* Co (P6<sub>3</sub>/mmc), [-12-10]-oriented step edge on the (10-10) face, one-layer step derived from non-reconstructed vicinal (20-21), 7.9 Å terraces capped by a narrowly spaced plane pair, energetically preferred edge termination at the PBEsol level, its lowest-coordination site being Co with 8 nearest neighbors: GGA-PBEsol lowering of the step energy by relaxation (per period) 5 meV, number of missing neighbours per period (within 2.92 Å, beyond the terraces') 1, step period 2.45 Å, step height 2.13 Å